Computed values

Zr2CN (space group P4/mmm, No. 123), P4/mmm order with 67% unlike pairs | PBEsol (remark: doubtful: it includes the strain energy of another functional's geometry) | E − E(P4mm ordering): -13.16 meV atom⁻¹
Pb2SnHgTe4 (space group Imm2) | r2SCAN (remark: doubtful: it includes the strain energy of another functional's geometry) | E − E(P4mm ordering): -0.571 meV atom⁻¹